WC run on MgSc₃O in #65 finished: density of states within about 0.2 eV of the Fermi level = 0.639 states/eV per atom
GGA-PBEsol run on Eu₂Zn₇Al in #115, +2% uniaxial strain parallel to [110] (remark: doubtful) finished: density of states within about 0.2 eV of the Fermi level = 1.211 states/eV per atom, energy relative to the unstrained cell = 1.529 meV/atom
GGA-PBEsol run on Y₂TaCo₂ in #71 finished: density of states within about 0.2 eV of the Fermi level = 0.924 states/eV per atom
PBEsol+U run on PrIrSi in P4/nmm (remark: doubtful: the run may have ended in a false, metastable or unconverged electronic or spin state) finished: density of states within about 0.2 eV of the Fermi level = 1.012 states/eV per atom, spin polarisation near the Fermi level = 55.05 %, largest spin moment on one atom = 2.387 μB